According to DFT-r2SCAN, the holmium manganese silicide HoMnSi (#62) has a C44 of 81.8 GPa, a C55 of 43.1 GPa and a C66 of 85.2 GPa.
According to DFT-r2SCAN, Ta2V3Ni intermetallic (#166) has a C11 of 323 GPa, a C12 of 159 GPa, a C13 of 151 GPa, a C33 of 390 GPa, a C44 of 87.1 GPa and a C14 of 3.8 GPa.
According to DFT-r2SCAN, WCr4Ga intermetallic (#216) has a C11 of 381 GPa, a C12 of 186 GPa and a C44 of 116 GPa.
At the r²SCAN+U level, orthorhombic Li3VF6 shows a C44 of 33.4 GPa, a C55 of 24.6 GPa and a C66 of 32.1 GPa.
According to DFT-r2SCAN, Sc4Au2ZnGa (R-3m) has a C11 of 165 GPa, a C12 of 73.9 GPa, a C13 of 61.9 GPa, a C33 of 155 GPa, a C44 of 25.9 GPa and a C14 of -18.7 GPa.
According to DFT-r2SCAN, Pd2PtCu intermetallic (#65) has a C11 of 302 GPa, a C12 of 180 GPa, a C13 of 122 GPa, a C22 of 260 GPa, a C23 of 169 GPa and a C33 of 327 GPa.
At the DFT-r2SCAN level, HfMoAl (Imma) shows a C11 of 287 GPa, a C12 of 92.6 GPa, a C13 of 117 GPa, a C22 of 264 GPa, a C23 of 125 GPa and a C33 of 248 GPa.
According to DFT-r2SCAN, WPt intermetallic (#51) has a C11 of 635 GPa, a C12 of 172 GPa, a C13 of 199 GPa, a C22 of 591 GPa, a C23 of 198 GPa and a C33 of 534 GPa.
According to DFT-r2SCAN, Mg2IrZn3 intermetallic (#166) has a C11 of 181 GPa, a C12 of 67.1 GPa, a C13 of 67.7 GPa, a C33 of 255 GPa, a C44 of 71.5 GPa and a C14 of 14.2 GPa.
At the r²SCAN+rVV10 level, C6H8CoO4 (C2/c) shows a C44 of 14.8 GPa, a C55 of 23.9 GPa, a C66 of 28.0 GPa, a C15 of 13.7 GPa, a C25 of 12.9 GPa and a C35 of 5.6 GPa.
According to r²SCAN+rVV10, Sr2RhZn intermetallic (#160) has a C11 of 68.2 GPa, a C12 of 35.5 GPa, a C13 of 10.8 GPa, a C33 of 31.3 GPa, a C44 of 5.3 GPa and a C14 of 1.9 GPa.
At the r²SCAN+rVV10 level, La4PTeS2 (#10) shows a C11 of 128 GPa, a C12 of 40.2 GPa, a C13 of 58.4 GPa, a C22 of 131 GPa, a C23 of 58.6 GPa and a C33 of 110 GPa.
According to DFT-r2SCAN, the tantalum hydride TaH (#66) has a C11 of 272 GPa, a C12 of 157 GPa, a C13 of 152 GPa, a C22 of 326 GPa, a C23 of 208 GPa and a C33 of 333 GPa.
According to DFT-r2SCAN, Mn3CAs (Cmcm) has a C11 of 170 GPa, a C12 of 66.6 GPa, a C13 of 69.2 GPa, a C22 of 128 GPa, a C23 of 46.1 GPa and a C33 of 215 GPa.
According to r²SCAN+U+rVV10, the aluminum titanium bromide Al2TiBr8 (#15) has a C11 of 24.7 GPa, a C12 of 9.6 GPa, a C13 of 8.9 GPa, a C22 of 17.3 GPa, a C23 of 6.3 GPa and a C33 of 24.4 GPa.
According to DFT-r2SCAN, the nickel zinc silicide Ni5Zn2Si (#139) has a C11 of 281 GPa, a C12 of 120 GPa, a C13 of 180 GPa, a C33 of 236 GPa, a C44 of 122 GPa and a C66 of 86.9 GPa.
At the DFT-r2SCAN level, YCu3Si2 (C2/m) shows a C44 of 64.3 GPa, a C55 of 83.4 GPa, a C66 of 69.0 GPa, a C15 of -31.5 GPa, a C25 of 4.0 GPa and a C35 of 8.0 GPa.
At the r²SCAN+rVV10 level, C27H20Br2O3 (#1) shows a C44 of 4.4 GPa, a C55 of 4.2 GPa, a C66 of 6.0 GPa, a C14 of 2.2 GPa, a C15 of -0.3 GPa and a C16 of -1.0 GPa.
According to DFT-r2SCAN, Ca2Ru2BP2 (#12) has a C11 of 185 GPa, a C12 of 65.6 GPa, a C13 of 40.1 GPa, a C22 of 198 GPa, a C23 of 61.2 GPa and a C33 of 136 GPa.
At the DFT-r2SCAN level, FeCo4Ni7 (P-1) shows a C11 of 400 GPa, a C12 of 149 GPa, a C13 of 104 GPa, a C22 of 370 GPa, a C23 of 123 GPa and a C33 of 417 GPa.
At the r²SCAN+rVV10 level, Cr2TaTe6 (C2/m) shows a C46 of 3.4 GPa.
At the DFT-r2SCAN level, Ca2Pd4As3 (I-4m2) shows a C11 of 135 GPa, a C12 of 71.8 GPa, a C13 of 79.5 GPa, a C33 of 156 GPa, a C44 of 19.7 GPa and a C66 of 23.0 GPa.
At the DFT-r2SCAN level, CaNi3 intermetallic (#166) shows a C11 of 183 GPa, a C12 of 85.9 GPa, a C13 of 73.6 GPa, a C33 of 214 GPa, a C44 of 55.7 GPa and a C14 of 10.4 GPa.
According to DFT-r2SCAN, ScZr6Rh2 intermetallic (#12) has a C46 of -9.0 GPa.